Simulation summary

## LiSnSb in P3m1, trigonal
DFT-LDA results
formation energy from the elements: -0.20 eV atom⁻¹

## CaAg2SiSTe3 in Cm
GGA-PBEsol results
formation energy from the elements: -0.49 eV atom⁻¹

## CoPtW₂P₄ in P3̄m1, trigonal
r²SCAN+rVV10 results
formation energy from the elements: -0.45 eV atom⁻¹

## Ga₂TeSe in R3m, rhombohedral
SevenNet-l3i5+D3(BJ) (machine-learned potential) results
formation energy from the elements: -0.41 eV atom⁻¹

## TaAu₅ in C2/m, monoclinic
optB86b-vdW results
remark: doubtful: it includes the strain energy of another functional's geometry
formation energy from the elements: 0.00 eV atom⁻¹

## ZrPt2Se5Te in Cm
rVV10 results
formation energy from the elements: -0.56 eV atom⁻¹

## Ti₃VCN₃ in P4mm, tetragonal
r²SCAN results
formation energy from the elements: -1.55 eV atom⁻¹

## Ta₂NbMo₃ in P4/mmm, tetragonal
HSE results
remark: doubtful: it includes the strain energy of another functional's geometry
formation energy from the elements: -0.18 eV atom⁻¹

## IrPtCu₂Al₄ in P3m1, trigonal
PET-OMat-S (machine-learned potential) results
formation energy from the elements: -0.61 eV atom⁻¹

## CaGeIn4O8 in R3m
HSE results
formation energy from the elements: -1.70 eV atom⁻¹

## Ca₂AuN in R3̄m, rhombohedral
r²SCAN results
formation energy from the elements: -0.92 eV atom⁻¹

## Ti₆PdIn in Pm3̄, cubic
HSE results
remark: doubtful: it includes the strain energy of another functional's geometry
formation energy from the elements: -0.24 eV atom⁻¹

## MgAcSnBr in R3̄m, rhombohedral
vdW-DF2 results
formation energy from the elements: -1.13 eV atom⁻¹

## Cs₂GeSeTe in P2₁/m, monoclinic
optB88-vdW results
remark: doubtful: it includes the strain energy of another functional's geometry
formation energy from the elements: -0.83 eV atom⁻¹

## KNaMg₂P₂ in P4mm, tetragonal
GGA-PBEsol results
formation energy from the elements: -0.62 eV atom⁻¹

## Nb2Mn in I4/mmm
PET-OMat-S (machine-learned potential) results
formation energy from the elements: -0.05 eV atom⁻¹